Calculated properties

crystal & symmetry & system & functional & remark & result \\
\hline
α-cristobalite SiO2(101) surface with 4.9 single silanol groups per nm² & - & band of the wag of CH2 bonded to C and N (mixed with the twist of CH2 bonded to C and N; 2 modes per cell) at the reacting site after the step O-SiMe3* + SiH2(NEt2)2 → O-SiH2(NEt2)* + SiMe3(NEt2) (earlier: SiMe3(NMe2) binds at O-H and loses NMe2 as HNMe2), 1.6 nm² cell & PBEsol & not checked against measurements; the product may have lower forms; rough, from few k-points & IR intensity per cell summed over both in-plane directions 3.1 km/mol \\
InN(0001) with co-adsorbed H on surrounding sites & - & reaction C2H5* + H* → C2H6(g) (recombinative desorption) at two neighbouring top atoms (In-C2H5 and In-H), H on three top atoms in four, 1.30 nm² cell & r²SCAN+rVV10 & - & zero-point correction to the activation barrier -0.07 eV \\
dissociation step Al(CH3)3(ad) → Al(CH3)2(ad) + CH3(ad) on Rh(211) precovered with 7.5 × 10¹⁴ CH3/cm² & - & 1.07 nm² cell & RPBE//rev-vdW-DF2 & the layer rearranges into a higher form than its reference, and a lower one may exist & transition-state energy referenced to the vapor-phase reactant 2.89 eV \\
amorphous mixed oxide of indium, gallium and zinc in the atomic proportions 2:1:3 & - & In atom (with a share of the trapped electrons; neighbours O at 2.06, 2.19, 2.30 and 2.64 Å; nearest metal In at 2.73 Å; 1.56 Å from the defect) at an O vacancy with one H 2.2 Å away (charge -1; as H on metal; the missing O was bonded to 1 Ga and 2 Zn; the metals nearest to the vacant site are In at 1.6 Å, In at 1.8 Å, Ga at 2.5 Å, Zn at 2.6 Å and Zn at 3.2 Å) & HSE06 on r²SCAN geometries & such values missed their lab check, which had only other elements; a learned potential made the glass; the structure isn't a minimum in HSE06; metals trap two of the electrons, and in HSE06 such forms are almost never as stable as charge +1; includes a lasting rearrangement of the glass & ¹¹⁵In quadrupolar coupling constant C_Q 349 MHz; EFG asymmetry parameter η 0.85 \\
WC & P-6m2, No. 187 & WC-type structure, under a constant hydrostatic pressure of 4 GPa, in tension along [2-1-10], other stresses relaxed, stress and strain counted from the hydrostatic state & RPBE & - & tensile stress (true) at 15% extension 55.7 GPa; tensile stress (true) at 17.5% extension 59.7 GPa; tensile stress (true) at 20% extension 62.5 GPa; tensile stress (true) at 22.5% extension 63.6 GPa; tensile stress (true) at 25% extension 63.6 GPa; tensile stress (true) at 27.5% extension 62.9 GPa \\
(100)-oriented HfF4 surface & - & reaction Hf(dmae)* + F* + Hdmae(g) → Hf(dmae)2* + HF(g) (dmae = 2-dimethylaminoethoxide) at a top Hf atom (originally bonded to 6 F), 1.52 nm² cell & rev-vdW-DF2//r²SCAN+rVV10 & not checked against measurements; a state may be metastable & ligand uptake energy (negative = exothermic) 0.19 eV \\
baddeleyite-type HfO2 & - & Ti_Hf–Y_Hf center, charge 0, spin 1/2, about C1 symmetry, nucleus: Ti with 6 O at 1.84 to 2.15 Å, part of the defect, 2.79 Å from the atom with the most spin & PBEsol on HSE06 geometries & not checked against measurements; a lower, rearranged state exists & nuclear quadrupole coupling constant CQ of ⁴⁷Ti -16.0 MHz \\
EtOH adsorbed on bare Ag(111) & - & coverage 0.87 per nm², intact & vdW-DF2 & the same calculation in r2SCAN+rVV10 missed its lab check & adsorption energy E_ads (negative = exothermic) -0.37 eV \\
6-coordinate surface site on α-AlF3(01-12) & - & ligand transfer F* + AlCl(CH3)2 → CH3* + AlFCl(CH3), which hands CH3 to a top Al atom (originally bonded to 6 F; already with 1 CH3 in place of as many F), 1.92 nm² cell & ωB97M-V//r²SCAN+rVV10 & not checked against measurements; the product has a lower form & ΔE_rxn (separated reactants → separated products) 2.12 eV; energy of the desorbed gaseous product relative to its adsorbed state 2.61 eV \\
wurtzite GaN & - & In_Ga–Ga_i center, charge +1 & r²SCAN & such values missed their lab check & N 1s EB(defective) − EB(pristine) in the initial-state picture for an atom 0.2 Å from the defect centre 1.02 eV; N 1s EB(defective) − EB(pristine) in the initial-state picture for an atom 3.0 Å from the defect centre -0.12 eV; initial-state ΔEB(N 1s), defective minus perfect crystal, for a single atom 3.2 Å from the defect centre (lower signed value of 2 site types there) 0.07 eV; N 1s BE shift vs. defect-free bulk in the initial-state approximation (single atom 3.2 Å from the defect centre, higher-valued of 2 environments at this distance) 1.02 eV; N 1s EB(defective) − EB(pristine) in the initial-state picture for an atom 3.3 Å from the defect centre 0.26 eV; N 1s EB(defective) − EB(pristine) in the initial-state picture for an atom 3.4 Å from the defect centre 0.29 eV \\
isolated Nb adatom at a close-packed step edge of Pt(100) & - & - & transition-state theory on r²SCAN+rVV10 & this method missed its lab check on barriers; the adatom is metastable, as it's lower once it enters or rearranges the surface & hopping rate per path along the step edge, at its foot, at 25 °C 1e-05 s⁻¹; hopping rate per path along the step edge, at its foot, at 100 °C 0.036 s⁻¹; hopping rate per path along the step edge, at its foot, at 250 °C 400 s⁻¹; hopping rate per path along the step edge, at its foot, at 400 °C 71000 s⁻¹ \\
amorphous form of Ga2O3 & - & Ga atom (bonded to 5 O; to 4 O without the defect; 2.63 Å from the defect) at interstitial H (charge -1; as H on metal; nearest metals Ga at 1.7 Å, Ga at 1.8 Å, Ga at 2.6 Å, Ga at 2.9 Å and Ga at 3.2 Å) & HSE06 on r²SCAN geometries & such values missed their lab check; a learned potential made the glass; usually not the lowest form at this charge & nuclear quadrupole coupling constant C_Q of ⁷¹Ga 13.3 MHz \\